Na$_3$NbSe$_4$ (I$\bar{4}$3m); LDA (remark: without LO-TO splitting); ω$_{max}$(Γ): 302 cm⁻¹
ceria (CeO$_2$) (Fm$\bar{3}$m), +1.5% biaxial strain parallel to (111), zero out-of-plane strain; PBE+D3; computed band gap E$_g$: 1.75 eV; vs experimental value: unstrained CeO2 (Fm-3m): band gap = 3.2 eV (approximate value)
Li$_2$ZrWO$_6$ (R3); PBEsol; hole effective mass (harmonic mean over directions): 2.242 m0
VWS4 (P21/c), at 5 GPa; PBE; cell volume per atom: 16.6 Å³ per atom
Al4InN5 (R-3m); PBE (remark: doubtful); hole effective mass (harmonic mean over directions): 0.644 m0
orthorhombic SRO, +1.2% biaxial strain parallel to (100); PBEsol; mean density of states in a window of roughly ±0.4 eV centred on E$_F$: 0.839 states/eV per atom; energy relative to the unstrained structure: 2.351 meV/atom; ⟨σ$_∥$⟩ (tension positive): 2.962 GPa
GeSb$_2$Se$_2$Te$_2$ (Imm2); PBEsol; cell volume per atom: 28.5 Å³ per atom
Pb$_2$AlSbO$_6$ (P4/mmm); MACE-MPA-0 (machine-learned potential) (remark: without LO-TO splitting); ω$_{max}$(Γ): 706 cm⁻¹
GaB6P7 (R3m); r2SCAN; ΔH$_f$: -0.36 eV/atom
LiBiTeO$_6$ (Imma), +1.5% biaxial strain parallel to (001); r2SCAN; computed min. direct gap: 0.724 eV
Ni2Al5 (I4/mmm); EAM (force field); cell volume per atom: 13.4 Å³ per atom
beta-indium monoselenide (P6$_3$/mmc), +0.5% biaxial strain parallel to (0001); MACE-MPA-0+D3(BJ) (machine-learned potential); cell volume per atom: 30.6 Å³ per atom